formula	space group	system	functional	remark	direct multiphonon capture cross-section at 300 K (hole capture at charge +1) [cm²]
4H-SiC	P63mc	Cl on C's site next to interstitial F, on the quasi-cubic site of C, net spin 0 μB at charge +2 and 1 μB at charge +1	r2SCAN + one-dimensional multiphonon theory with HSE06 coupling	other routes probably dominate; such values missed their lab check badly, and real capture can be far faster	2e-24